Simulation summary

## near-interface Ge dangling-bond defect backed by one Ge and two Si at SiO2 on relaxed Si0.5Ge0.5(001), 1.4 Å into the Si0.5Ge0.5 from interface 1, total charge +1, reaction: Ge-H → bare Ge + H in a nearby bond
r²SCAN results
remark: one path at one site in one model; the same calculation in HSE06 missed its lab check
energy of the transition state relative to the neutral passivated site alone and a hole at the valence edge of Si0.5Ge0.5: 2.31 eV
energy of the final state relative to the neutral passivated site alone and a hole at the valence edge of Si0.5Ge0.5: 1.83 eV